Relaxed structures from a DFT study of these cases:
- an O vacancy with added 2 H near the interface of amorphous ZrO2 on amorphous SiO2
- an O vacancy near the interface of amorphous ZrO2 on amorphous SiO2

They can include metastable forms and reference structures, such as a clean host or a free molecule. Learned potentials proposed many of the starting structures, and made any amorphous part.

A periodic cell (H2O149Si35Zr40, charge +2), relaxed in r2SCAN:
226
Lattice="11 0 0 0 11 0 0 0 24.5741" pbc="T T T"
Si 7.96 2.346 0.235
O 7.052 3.742 0.25
Zr 3.26 10.739 0.292
O 0.668 8.644 0.431
O 1.197 3.267 0.55
Zr 4.323 7.564 0.916
O 7.013 1.243 1.007
O 9.294 2.786 1.077
Zr 10.673 4.688 1.084
O 8.811 5.805 1.14
O 6.238 8.037 1.239
Zr 10.75 10.27 1.276
O 1.554 0.229 1.353
O 8.991 8.676 1.419
Zr 7.234 10.06 1.534
O 3.969 0.816 1.938
O 3.347 9.2 2.008
O 9.052 0.116 2.066
Zr 2.246 2.12 2.084
O 0.556 5.994 2.34
O 4.159 3.271 2.505
O 3.412 6.646 2.509
Zr 7.779 4.927 2.646
Zr 5.651 1.906 2.837
O 0.238 1.698 3.016
O 0.186 9.074 2.996
Zr 9.268 1.914 3.134
O 7.383 2.968 3.059
O 9.729 4.205 3.132
O 5.831 10.771 3.056
Zr 1.701 7.677 3.303
O 1.732 3.676 3.405
O 7.543 9.109 3.369
O 5.882 5.327 3.454
Zr 9.347 8.229 3.499
Zr 3.714 10.431 3.619
Zr 3.805 4.952 3.657
O 8.198 6.463 3.944
O 2.587 1.055 4.011
Zr 0.241 5.074 4.344
O 8.213 0.573 4.471
O 10.882 7.157 4.622
O 2.761 8.757 4.633
O 2.127 6.016 4.663
O 5.354 1.703 4.821
Zr 1.113 2.102 4.992
Zr 6.741 10.051 4.96
O 9.919 2.409 5.241
Zr 6.574 6.153 5.343
O 3.741 3.825 5.408
O 4.724 10.131 5.354
O 0.272 0.21 5.516
O 9.139 8.959 5.465
O 4.491 6.243 5.564
O 6.207 8.148 5.585
O 7.199 4.293 5.799
O 1.123 3.937 5.861
O 9.938 5.292 5.953
Zr 9.28 0.415 6.151
Zr 4.237 8.272 6.268
Zr 4.379 2.22 6.503
Zr 9.91 7.318 6.516
Zr 8.848 3.701 6.585
Zr 2.673 5.172 6.639
O 2.299 1.522 6.739
O 7.419 10.586 6.87
O 7.969 6.663 7.038
Zr 1.265 10.613 7.149
O 0.352 8.594 7.212
O 8.365 1.853 7.259
O 2.793 9.383 7.433
O 4.769 0.53 7.728
O 0.908 5.944 7.701
O 3.281 6.861 7.727
O 5.819 2.785 7.919
O 10.409 0.014 7.975
O 3.273 3.745 8.047
O 5.074 8.717 8.135
Zr 6.789 0.908 8.272
O 0.329 3.159 8.331
O 5.637 5.691 8.467
O 8.911 4.274 8.599
Zr 1.609 7.753 8.599
O 2.077 0.279 8.997
Zr 7.647 6.016 8.963
Zr 1.96 2.31 9.07
Zr 3.991 10.257 9.119
O 9.713 6.753 9.152
Zr 10.919 4.838 9.256
Zr 4.979 3.934 9.578
Zr 4.764 7.25 9.561
O 8.523 1.086 9.717
O 6.146 10.523 9.731
O 6.867 7.579 9.918
O 3.091 8.481 9.86
O 0.412 9.119 9.883
Zr 10.266 10.891 9.936
O 3.733 2.266 10.073
O 6.906 4.462 10.267
O 1.028 6.472 10.255
O 6.222 2.023 10.544
Zr 8.23 2.965 10.545
O 3.77 5.621 10.479
H 6.292 1.041 10.604
O 0.313 1.399 10.719
O 1.469 3.931 10.697
O 9.106 9.366 10.822
Zr 10.359 7.67 10.896
O 9.918 4.024 11.014
Zr 7.085 9.341 11.088
O 5.081 8.493 11.389
O 4.007 10.847 11.441
H 4.761 3.764 11.603
O 8.795 6.642 11.762
Zr 2.174 5.637 11.86
Zr 4.34 1.892 12.002
Zr 0.212 2.87 12.122
Si 4.216 9.489 12.334
O 7.315 10.911 12.269
O 8.432 2.286 12.436
O 0.605 7.088 12.588
O 2.436 2.173 12.659
O 2.879 8.865 12.984
O 7.184 8.183 13.06
Si 7.379 1.254 13.174
Si 8.311 6.989 13.243
O 5.857 1.842 13.254
O 0.95 4.433 13.389
O 3.343 6.118 13.403
O 5.197 9.798 13.619
O 0.243 1.873 13.872
O 9.529 7.733 14.016
Si 1.805 1.556 14.061
O 7.692 5.807 14.136
Si 0.112 7.429 14.124
O 2.076 10.995 14.087
Si 6.199 8.716 14.304
Si 2.242 9.442 14.376
O 0.816 8.769 14.632
O 7.887 0.9 14.66
O 9.634 4.221 14.679
Si 4.292 6.162 14.709
O 5.386 7.387 14.689
O 4.983 4.691 14.84
Si 0.21 4.625 14.879
O 0.393 6.215 15.131
O 2.667 2.255 15.205
Si 8.293 4.878 15.337
O 7.217 9.411 15.347
O 3.18 9.233 15.653
O 7.168 3.847 15.886
Si 7.907 10.829 15.852
O 3.53 6.39 16.132
O 0.682 3.893 16.226
Si 5.56 3.915 16.157
O 4.941 2.432 16.398
O 9.422 10.786 16.435
Si 3.405 1.986 16.626
O 8.757 5.816 16.568
O 7.05 0.294 17.136
O 3.177 0.464 17.058
O 0.411 1.388 17.116
Si 3.467 9.888 17.103
O 5.019 9.767 17.41
Si 0.96 2.893 17.479
O 5.061 4.744 17.473
Si 4.293 6.18 17.558
Si 10.113 0.576 17.681
O 2.567 2.875 17.692
O 5.496 7.229 17.789
Si 8.922 5.756 18.176
O 2.642 9.088 18.22
Si 6.288 10.342 18.181
O 9.208 1.707 18.444
O 10.286 6.499 18.604
O 8.806 4.241 18.693
O 3.228 6.49 18.737
O 7.134 9.037 18.651
O 10.432 10.491 18.836
O 0.235 3.334 18.858
O 7.75 6.513 18.928
Si 6.561 7.551 18.955
Si 9.685 3.031 19.262
Si 2.675 7.913 19.334
O 5.95 0.191 19.505
O 1.193 7.722 19.847
Si 10.691 7.216 19.994
Si 9.841 10.135 20.305
O 5.938 7.361 20.432
O 9.805 8.521 20.401
O 3.583 8.4 20.599
O 8.358 10.723 20.592
Si 6.913 0.42 20.78
O 9.497 2.873 20.875
O 7.059 2.008 21.001
O 10.565 6.118 21.193
Si 4.698 7.567 21.433
O 10.828 10.839 21.388
Si 8.191 2.797 21.836
O 3.998 6.192 21.922
O 6.162 10.812 22.076
O 7.679 4.269 22.269
Si 10.75 6.558 22.742
O 1.092 7.523 22.693
O 5.321 8.397 22.705
Si 0.381 0.321 22.812
O 0.964 1.85 22.78
O 2.568 4.063 22.954
O 5.152 4.134 23.056
Si 3.839 5.089 23.112
O 9.468 7.412 23.205
Si 6.067 9.738 23.246
O 1.681 10.284 23.151
O 8.373 2.012 23.269
Si 6.634 4.606 23.466
Si 1.94 2.772 23.706
Si 1.563 8.675 23.688
O 10.923 5.358 23.819
O 6.701 6.152 23.842
O 10.381 0.065 24.032
O 7.496 9.429 23.965
O 3.126 8.636 24.128
O 3.047 1.771 24.363
O 3.817 5.9 24.508
Zr 8.072 7.439 24.543
O 5.246 10.304 24.544

A periodic cell (H2O149Si35Zr40, charge +2), relaxed in r2SCAN:
226
Lattice="11 0 0 0 11 0 0 0 24.5741" pbc="T T T"
O 5.25 10.214 0.009
O 7.036 3.723 0.123
Zr 8.05 7.383 0.071
Si 8 2.404 0.208
Zr 3.274 10.779 0.246
O 0.745 8.697 0.467
O 1.222 3.304 0.559
Zr 4.341 7.592 0.919
O 7.05 1.276 0.964
O 9.319 2.84 1.09
Zr 10.648 4.687 1.157
O 6.257 8.008 1.248
O 1.597 0.291 1.31
Zr 10.787 10.339 1.259
O 9.043 8.756 1.373
O 8.745 5.898 1.472
Zr 7.262 10.093 1.48
O 3.985 0.866 1.897
O 9.074 0.163 2.027
O 3.311 9.215 2.001
Zr 2.273 2.165 2.077
O 0.662 5.958 2.327
O 4.22 3.35 2.507
O 3.473 6.679 2.532
Zr 5.703 1.948 2.729
O 0.267 1.677 2.996
O 7.409 3.038 3.014
O 0.227 9.151 2.973
O 5.832 10.775 2.972
Zr 9.293 1.945 3.111
Zr 7.88 5.026 3.133
O 9.834 4.201 3.245
Zr 1.723 7.727 3.264
O 7.541 9.11 3.302
Zr 9.366 8.283 3.385
O 1.76 3.654 3.453
Zr 3.727 10.47 3.565
Zr 3.913 5.012 3.7
O 5.941 5.458 3.684
O 2.619 1.08 3.993
O 8.335 6.651 4.337
O 8.178 0.627 4.383
Zr 0.391 5.084 4.374
O 10.937 7.182 4.476
O 5.406 1.687 4.698
O 2.21 6.04 4.704
O 2.722 8.812 4.653
Zr 6.724 10.089 4.873
Zr 1.156 2.068 5.006
O 10.004 2.376 5.222
O 9.226 9.128 5.317
O 4.717 10.186 5.308
O 3.891 3.865 5.438
O 7.608 4.397 5.521
O 0.297 0.203 5.572
O 6.191 8.179 5.569
Zr 6.539 6.187 5.692
O 4.478 6.309 5.681
O 1.254 3.911 5.906
Zr 9.241 0.4 6.07
O 10.181 5.362 6.08
Zr 9.826 7.379 6.269
Zr 4.197 8.376 6.273
Zr 4.455 2.131 6.39
Zr 9.078 3.676 6.604
O 2.411 1.554 6.717
Zr 2.784 5.172 6.684
O 7.338 10.655 6.764
O 8.066 6.759 7.125
Zr 0.952 10.194 7.124
O 8.42 1.857 7.212
O 0.473 8.147 7.199
O 2.807 9.568 7.535
O 4.886 0.517 7.696
O 5.936 2.833 7.697
O 3.316 6.955 7.72
O 9.954 10.4 7.774
O 3.415 3.667 8.059
O 1.223 5.602 8.096
O 5.132 8.781 8.1
Zr 6.843 0.95 8.248
O 0.092 3.023 8.216
O 5.821 5.701 8.214
O 8.875 4.256 8.569
Zr 1.879 2.231 8.653
O 1.097 0.349 8.769
Zr 1.679 7.512 8.837
Zr 7.802 5.991 9.008
Zr 3.987 10.324 9.116
Zr 5.149 3.941 9.331
Zr 10.878 4.658 9.373
O 9.777 6.509 9.504
Zr 4.89 7.309 9.477
O 8.432 1.136 9.709
O 3.411 1.338 9.725
O 0.456 8.952 9.814
O 6.186 10.43 9.796
Zr 10.199 10.808 9.771
O 6.939 7.582 9.883
O 3.217 8.449 9.888
O 3.924 5.604 10.216
O 5.924 2.215 10.292
O 6.911 4.585 10.302
O 1.445 3.617 10.499
H 6.332 0.005 10.574
O 1.147 6.325 10.594
Zr 8.024 2.873 10.719
O 9.165 9.363 10.813
O 10.938 1.059 11.071
O 9.831 3.806 11.073
Zr 10.455 7.696 11.069
H 3.973 3.605 11.212
Zr 7.285 8.9 11.422
O 3.969 10.556 11.441
O 5.185 8.256 11.541
Zr 4.187 1.632 11.629
Zr 2.515 5.157 11.649
Zr 0.23 2.674 12.108
O 8.653 7.107 12.061
O 7.157 10.748 12.195
Si 4.23 9.264 12.4
O 2.392 1.987 12.542
O 7.987 2.211 12.557
O 0.339 7.536 12.807
O 5.492 1.577 13.08
O 2.912 8.663 13.132
Si 7.024 1.042 13.169
O 0.991 4.382 13.234
O 3.448 5.877 13.239
O 7.201 8.314 13.494
Si 8.339 7.139 13.656
O 5.123 9.746 13.7
O 0.308 1.814 13.919
Si 1.866 1.44 14.025
O 2.112 10.874 14.11
O 7.718 5.823 14.318
Si 0.085 7.529 14.393
O 9.644 4.152 14.471
Si 2.343 9.348 14.509
Si 4.256 5.994 14.635
O 9.487 7.781 14.579
Si 5.991 8.7 14.568
O 7.438 0.712 14.69
Si 0.234 4.562 14.707
O 5.272 7.278 14.689
O 5.032 4.58 14.818
O 0.964 8.707 15.03
O 2.76 2.214 15.097
O 0.444 6.123 15.058
Si 8.381 4.727 15.344
O 3.395 9.239 15.733
O 6.854 9.375 15.748
O 7.196 3.762 15.911
O 0.666 3.794 16.046
O 3.403 6.217 16.007
Si 7.594 10.838 16.025
Si 5.581 3.878 16.183
O 4.912 2.427 16.485
O 9.148 10.889 16.486
Si 3.358 1.981 16.586
O 9.074 5.445 16.604
O 3.022 0.469 17.007
O 0.267 1.388 17.102
Si 3.337 9.912 17.212
O 6.799 0.388 17.313
Si 0.865 2.895 17.37
O 5.084 4.811 17.432
Si 4.173 6.171 17.45
O 2.471 2.872 17.608
Si 9.949 0.637 17.697
O 5.251 7.365 17.667
O 4.743 9.891 17.92
O 2.359 9.035 18.14
Si 8.886 5.73 18.18
O 7.573 6.581 18.389
Si 6.134 10.43 18.426
O 9.107 1.807 18.474
O 3.074 6.443 18.608
O 0.131 3.458 18.702
O 10.153 6.568 18.7
O 6.986 9.083 18.738
Si 6.409 7.567 18.79
O 10.281 10.534 18.831
O 8.679 4.349 18.98
Si 9.651 3.108 19.289
Si 2.571 7.866 19.255
O 5.92 0.273 19.763
O 1.165 7.637 19.941
Si 10.633 7.233 20.082
O 5.895 7.172 20.279
Si 9.821 10.183 20.345
O 3.607 8.382 20.408
O 9.808 8.575 20.481
O 8.355 10.752 20.72
O 9.644 2.881 20.906
Si 6.96 0.53 20.952
O 7.169 2.116 21.044
O 10.473 6.143 21.282
Si 4.703 7.577 21.295
O 10.881 10.902 21.347
Si 8.333 2.873 21.861
O 3.948 6.286 21.913
O 7.795 4.345 22.247
O 6.246 0.026 22.308
O 5.368 8.519 22.466
Si 0.418 0.354 22.788
O 1 1.884 22.785
Si 10.697 6.588 22.822
O 1.074 7.501 22.757
O 5.182 4.214 22.913
O 2.582 4.126 22.964
Si 3.863 5.15 23.077
O 1.708 10.296 23.127
Si 6.086 9.746 23.243
O 8.525 2.069 23.276
O 9.458 7.478 23.309
Si 6.666 4.634 23.381
Si 1.967 2.821 23.705
Si 1.593 8.685 23.692
O 6.732 6.176 23.781
O 10.808 5.373 23.898
O 10.414 0.076 23.997
O 7.489 9.369 23.974
O 3.17 8.647 24.084
O 3.091 1.817 24.33
O 3.89 5.926 24.496

A periodic cell (H2O149Si35Zr40, charge +2), relaxed in r2SCAN:
226
Lattice="11 0 0 0 11 0 0 0 24.5741" pbc="T T T"
Si 7.953 2.317 0.224
O 7.032 3.697 0.22
Zr 3.259 10.725 0.25
O 0.647 8.635 0.394
O 1.2 3.232 0.516
Zr 4.323 7.548 0.896
O 7.002 1.21 0.994
O 9.289 2.752 1.063
Zr 10.675 4.646 1.079
O 8.804 5.764 1.154
O 6.244 7.988 1.233
Zr 10.75 10.261 1.245
O 1.558 0.214 1.293
O 8.994 8.641 1.41
Zr 7.231 10.01 1.525
O 3.973 0.791 1.892
O 9.041 0.082 2.045
O 3.324 9.164 2.005
Zr 2.249 2.095 2.052
O 0.574 5.954 2.322
O 4.169 3.26 2.479
O 3.426 6.61 2.492
Zr 7.801 4.915 2.696
Zr 5.655 1.875 2.75
O 0.225 1.64 2.977
O 7.379 2.944 3.034
O 0.207 9.058 2.962
O 5.826 10.723 3.024
Zr 9.259 1.875 3.122
O 9.742 4.166 3.136
Zr 1.722 7.663 3.288
O 1.718 3.627 3.383
O 7.551 9.082 3.369
O 5.897 5.328 3.479
Zr 9.366 8.221 3.483
Zr 3.727 10.403 3.599
Zr 3.843 4.936 3.654
O 2.575 1.013 3.936
O 8.222 6.464 3.97
Zr 0.274 5.04 4.323
O 8.223 0.543 4.468
O 10.918 7.14 4.588
O 2.782 8.723 4.627
O 5.352 1.636 4.732
O 2.156 5.976 4.665
Zr 6.738 10.042 4.947
Zr 1.105 2.043 4.954
O 9.931 2.363 5.224
O 3.76 3.794 5.404
Zr 6.589 6.148 5.378
O 9.178 8.951 5.449
O 4.716 10.129 5.368
O 0.276 0.159 5.524
O 4.509 6.219 5.589
O 6.209 8.142 5.588
O 7.276 4.285 5.724
O 1.139 3.882 5.848
O 9.975 5.271 5.925
Zr 9.293 0.371 6.157
Zr 4.24 8.251 6.29
Zr 4.356 2.115 6.388
Zr 9.96 7.31 6.473
O 2.346 1.418 6.588
Zr 8.893 3.677 6.552
Zr 2.67 5.126 6.635
O 7.425 10.556 6.854
O 8.025 6.667 7.056
O 0.367 8.566 7.224
Zr 1.303 10.644 7.179
O 8.381 1.837 7.259
O 2.795 9.371 7.47
O 5.822 2.805 7.73
O 0.905 5.91 7.695
O 3.278 6.813 7.744
O 4.755 0.552 7.784
O 10.44 10.993 7.982
O 3.277 3.668 8.067
O 5.08 8.674 8.143
Zr 6.789 0.892 8.262
O 0.414 3.121 8.359
O 5.688 5.7 8.402
O 8.954 4.248 8.573
Zr 1.609 7.718 8.62
O 2.162 0.363 9.035
Zr 7.72 6.058 8.992
Zr 1.984 2.379 9.25
O 9.748 6.712 9.24
Zr 4.028 10.214 9.152
Zr 5.111 3.908 9.342
Zr 10.961 4.824 9.289
Zr 4.766 7.211 9.603
O 8.531 1.002 9.687
O 6.143 10.491 9.693
O 3.105 8.436 9.871
O 0.441 9.076 9.915
Zr 10.248 10.835 9.946
O 6.84 7.553 9.977
O 6.288 2.124 10.178
O 6.954 4.48 10.212
O 1.091 6.398 10.279
O 3.79 2.572 10.375
Zr 8.296 2.953 10.399
O 3.902 5.527 10.507
H 6.115 1.28 10.629
O 1.405 3.835 10.735
O 0.185 1.382 10.753
O 9.118 9.318 10.856
O 9.892 4.06 11.003
Zr 10.434 7.623 10.983
Zr 7.092 9.376 11.081
O 5.043 8.608 11.407
O 4.011 10.99 11.466
O 8.819 6.663 11.823
Zr 2.305 5.487 11.922
Zr 3.999 2.016 12.24
Zr 0.028 2.81 12.195
O 7.285 10.978 12.226
O 8.453 2.303 12.339
Si 4.21 9.633 12.364
H 3.429 3.918 12.532
O 0.642 6.985 12.634
O 2.053 1.723 12.719
O 5.829 2.014 13.004
O 2.826 9.156 13.033
Si 7.327 1.342 13.089
O 7.223 8.271 13.072
Si 8.357 7.082 13.292
O 0.895 4.313 13.398
O 3.309 6.331 13.422
O 5.224 9.918 13.623
O 10.958 1.975 14.05
O 9.625 7.811 14.016
Si 1.417 1.321 14.19
O 7.7 5.943 14.213
Si 0.155 7.265 14.177
Si 6.215 8.82 14.291
O 1.219 10.752 14.323
Si 2.126 9.444 14.476
O 7.716 1.025 14.626
O 9.477 4.129 14.64
Si 4.27 6.313 14.714
O 5.381 7.514 14.685
Si 0.073 4.435 14.849
O 4.929 4.827 14.804
O 1.097 8.317 14.896
O 0.21 6.007 15.149
O 2.583 1.847 15.173
Si 8.235 4.903 15.35
O 7.23 9.504 15.335
O 3.217 9.604 15.632
Si 7.846 10.953 15.821
O 7.07 3.902 15.858
Si 5.466 3.978 16.088
O 4.846 2.485 16.191
O 0.531 3.726 16.207
O 3.542 6.544 16.153
O 9.373 10.92 16.364
Si 3.377 1.954 16.598
O 8.747 5.761 16.614
O 6.993 0.336 17.139
O 0.461 1.287 17.205
Si 3.506 9.968 17.175
O 3.349 0.553 17.365
O 4.939 4.723 17.437
O 5.044 9.668 17.442
Si 0.933 2.835 17.491
O 2.543 2.946 17.563
Si 4.301 6.216 17.558
Si 10.086 0.549 17.684
O 5.596 7.149 17.777
Si 8.949 5.724 18.213
O 2.626 9.102 18.198
Si 6.309 10.31 18.176
O 9.22 1.691 18.466
O 10.33 6.46 18.603
O 7.201 9.02 18.606
O 8.826 4.218 18.752
O 3.266 6.537 18.754
O 10.32 10.397 18.788
O 0.258 3.29 18.887
O 7.816 6.509 19.002
Si 6.621 7.542 18.954
Si 9.706 3.001 19.299
Si 2.677 7.947 19.336
O 5.952 0.118 19.522
O 1.199 7.733 19.851
Si 10.712 7.184 19.996
Si 9.813 10.079 20.299
O 5.945 7.411 20.413
O 9.805 8.469 20.423
O 3.582 8.432 20.605
O 8.339 10.657 20.639
Si 6.902 0.374 20.799
O 9.518 2.821 20.906
O 7.067 1.964 20.986
O 10.594 6.074 21.187
O 10.831 10.822 21.332
Si 4.698 7.572 21.414
Si 8.191 2.751 21.836
O 4.003 6.183 21.878
O 6.138 10.8 22.104
O 7.678 4.226 22.252
O 0.97 1.825 22.741
Si 10.761 6.517 22.737
O 1.104 7.479 22.688
O 5.316 8.366 22.71
Si 0.38 0.297 22.766
O 2.563 4.054 22.923
O 5.143 4.122 23.022
Si 3.834 5.083 23.073
O 1.677 10.256 23.102
O 9.475 7.368 23.198
O 8.364 1.963 23.264
Si 6.068 9.7 23.254
Si 6.629 4.573 23.443
Si 1.943 2.751 23.666
Si 1.557 8.656 23.662
O 10.921 5.318 23.817
O 6.713 6.117 23.817
O 10.384 0.041 23.99
O 7.502 9.385 23.956
O 3.117 8.627 24.115
O 3.062 1.751 24.309
O 3.815 5.9 24.466
Zr 8.08 7.393 24.537
O 5.254 10.244 24.567

A periodic cell (H2O149Si35Zr40, charge +3, net moment 1 μB), relaxed in r2SCAN:
226
Lattice="11 0 0 0 11 0 0 0 24.5741" pbc="T T T"
Si 7.992 2.298 0.182
O 7.053 3.671 0.218
Zr 3.247 10.704 0.195
O 0.665 8.601 0.377
O 1.208 3.24 0.501
O 7.033 1.182 0.936
Zr 4.319 7.511 0.853
O 9.32 2.731 1.034
Zr 10.672 4.65 1.041
O 8.812 5.747 1.101
O 6.23 8.004 1.199
Zr 10.758 10.223 1.23
O 1.559 0.192 1.314
O 8.984 8.618 1.381
Zr 7.238 9.989 1.482
O 3.955 0.778 1.843
O 3.32 9.124 1.946
O 9.064 0.067 2.039
Zr 2.248 2.095 2.024
O 0.564 5.947 2.311
O 4.164 3.238 2.446
O 3.424 6.563 2.463
Zr 5.667 1.857 2.623
Zr 7.787 4.888 2.622
O 0.202 9.016 2.947
O 5.802 10.688 2.938
O 0.245 1.659 2.994
O 7.392 2.919 2.975
Zr 9.264 1.861 3.095
O 9.736 4.162 3.11
Zr 1.707 7.602 3.237
O 1.751 3.635 3.383
O 5.878 5.302 3.41
O 7.557 9.106 3.352
Zr 9.349 8.208 3.468
Zr 3.704 10.388 3.51
Zr 3.803 4.899 3.654
O 8.199 6.449 3.895
O 2.638 1.05 3.958
Zr 0.255 5.026 4.326
O 8.21 0.549 4.452
O 5.479 1.589 4.607
O 2.134 5.956 4.636
O 10.89 7.109 4.588
O 2.778 8.706 4.578
Zr 1.104 2.038 4.944
Zr 6.696 10.091 4.89
O 9.865 2.378 5.228
Zr 6.552 6.161 5.268
O 4.652 10.202 5.318
O 9.154 8.912 5.441
O 0.176 0.184 5.488
O 3.745 3.699 5.452
O 4.479 6.183 5.532
O 6.119 8.168 5.479
O 7.195 4.288 5.674
O 1.122 3.861 5.853
O 9.944 5.245 5.949
Zr 9.203 0.424 6.186
Zr 4.347 1.89 6.183
Zr 4.179 8.258 6.183
Zr 8.805 3.667 6.478
Zr 9.931 7.307 6.455
O 2.318 1.339 6.558
Zr 2.691 5.048 6.674
O 7.366 10.604 6.812
O 7.958 6.664 6.944
Zr 1.216 10.612 7.095
O 0.346 8.571 7.213
O 8.339 1.87 7.391
O 2.752 9.375 7.43
O 5.675 2.703 7.598
O 4.743 0.431 7.681
O 0.911 5.933 7.653
O 3.3 6.826 7.705
O 10.351 10.948 7.977
O 5.054 8.719 8.06
Zr 6.67 0.898 8.297
O 3.106 3.888 8.307
O 0.394 3.083 8.414
O 5.659 5.67 8.381
O 8.902 4.262 8.528
Zr 1.629 7.718 8.56
Zr 7.674 6.059 8.854
O 1.828 0.253 9.042
O 9.73 6.748 9.096
Zr 3.904 10.274 9.094
Zr 10.963 4.827 9.176
Zr 5.042 3.745 9.288
Zr 4.816 7.278 9.403
Zr 1.893 2.31 9.477
O 6.092 10.451 9.719
O 8.607 0.924 9.834
O 3.859 1.974 9.839
O 6.921 7.655 9.759
O 3.132 8.418 9.828
O 0.516 9.018 9.942
Zr 10.535 10.801 9.916
O 6.382 2.167 10.068
Zr 8.237 3.156 10.295
O 6.931 4.613 10.26
O 1.069 6.389 10.25
H 8.157 0.632 10.67
O 3.938 5.496 10.723
O 0.296 1.472 10.816
O 9.167 9.365 10.77
O 1.412 3.862 10.877
O 9.862 4.239 10.914
Zr 10.341 7.607 10.855
Zr 7.1 9.297 11.021
O 3.946 10.669 11.294
O 5.139 8.335 11.356
H 4.553 5.5 11.475
Zr 4.81 1.644 11.682
O 8.766 6.713 11.777
Zr 2 5.571 12.002
O 7.384 0.069 12.062
Zr 10.847 2.891 12.233
Si 4.208 9.354 12.222
O 8.775 2.285 12.277
O 3.091 2.115 12.588
O 0.545 7.048 12.604
Si 7.597 1.363 13.034
O 6.226 2.207 12.984
O 7.21 8.251 13.042
O 2.925 8.714 12.959
Si 8.313 7.046 13.268
O 0.886 4.41 13.422
O 3.332 6.031 13.405
O 5.222 9.838 13.448
O 0.605 1.784 13.645
Si 2.192 1.562 13.831
O 2.377 10.976 13.935
O 7.7 5.84 14.132
Si 0.102 7.482 14.143
O 9.521 7.777 14.066
Si 6.173 8.776 14.243
Si 2.318 9.435 14.307
O 7.992 0.918 14.526
O 0.837 8.846 14.531
O 9.639 4.209 14.624
O 5.346 7.444 14.597
Si 4.305 6.169 14.698
O 5.056 4.736 14.832
Si 0.198 4.662 14.928
O 2.723 2.298 15.143
O 0.402 6.257 15.139
Si 8.299 4.882 15.315
O 7.182 9.493 15.273
O 3.181 9.188 15.628
Si 7.928 10.885 15.771
O 7.198 3.843 15.876
Si 5.587 3.925 16.149
O 3.542 6.39 16.113
O 0.655 3.906 16.247
O 4.973 2.442 16.371
O 9.43 10.809 16.372
O 8.824 5.798 16.527
Si 3.427 1.994 16.565
O 7.057 0.361 17.039
O 3.186 0.463 16.969
O 0.424 1.377 17.09
Si 3.489 9.893 17.056
O 5.053 9.796 17.308
Si 0.977 2.871 17.472
O 5.082 4.754 17.461
Si 4.312 6.189 17.54
Si 10.12 0.571 17.643
O 2.586 2.868 17.642
O 5.512 7.252 17.724
Si 8.952 5.754 18.144
Si 6.317 10.376 18.085
O 2.699 9.11 18.209
O 9.216 1.703 18.402
O 7.171 9.065 18.534
O 10.317 6.494 18.56
O 8.829 4.242 18.667
O 3.254 6.504 18.718
O 7.766 6.532 18.849
O 10.42 10.465 18.78
O 0.256 3.305 18.854
Si 6.59 7.588 18.878
Si 9.696 3.02 19.234
Si 2.695 7.926 19.316
O 5.969 0.195 19.424
O 1.204 7.74 19.802
Si 10.712 7.207 19.955
Si 9.836 10.11 20.255
O 5.964 7.421 20.357
O 9.805 8.497 20.361
O 8.356 10.699 20.537
O 3.586 8.383 20.602
Si 6.909 0.388 20.724
O 9.489 2.855 20.84
O 7.047 1.972 20.978
O 10.579 6.09 21.137
O 10.819 10.817 21.338
Si 4.728 7.536 21.383
Si 8.184 2.766 21.797
O 4.063 6.128 21.835
O 6.152 10.738 21.996
O 7.664 4.231 22.245
O 1.086 7.482 22.642
O 0.938 1.824 22.736
Si 10.748 6.512 22.692
O 5.342 8.325 22.685
Si 0.364 0.292 22.766
O 2.558 4.032 22.878
O 5.136 4.073 23.048
Si 3.836 5.049 23.039
O 1.667 10.252 23.101
O 8.399 1.972 23.22
O 9.455 7.351 23.157
Si 6.07 9.69 23.192
Si 6.619 4.549 23.447
Si 1.931 2.746 23.64
Si 1.558 8.635 23.631
O 10.923 5.316 23.776
O 6.678 6.089 23.849
O 7.496 9.382 23.921
O 10.375 0.023 23.993
O 3.123 8.604 24.063
O 3.037 1.735 24.285
O 3.777 5.882 24.421
Zr 8.066 7.383 24.499
O 5.235 10.275 24.473
